Calculated properties

compound; space group; system; functional; calculated electronic band gap [eV]
In2AlGaSe6; P1; +1.5% uniaxial deformation along [001]; PBEsol0; 2.5